Simulation summary

compound, symmetry, system, method, remark, result
monoclinic ZrO2, P21/c, "Ca on Zr's site next to Ta on Zr's site, charge 0, spin 1/2, about C1 symmetry, nucleus: Ca with 7 O at 2.25 to 2.41 Å, part of the defect, 2.28 Å from the atom with the most spin", HSE06, this charge is never the stable one, ⁴³Ca nuclear quadrupole coupling constant 1.55 MHz; nuclear quadrupole coupling asymmetry η 0.50; Voronoi spin population of the atom -0.002 electrons; spin-up minus spin-down s occupation in the atom's PAW sphere -0.001 electrons; d-projected spin magnetization within the atom's PAW sphere -0.002 electrons
alpha-Al2O3, R-3c, "C on O's site next to Ca on Al's site, charge -1, spin 1, about C1 symmetry, nucleus: Ca with 5 O at 2.07 to 2.34 Å and 1 C at 2.34 Å, part of the defect, 2.34 Å from the atom with the most spin", DD-PBE0 on HSE06 geometries, -, ⁴³Ca nuclear quadrupole coupling constant -4.86 MHz; Voronoi spin population of the atom 0.059 electrons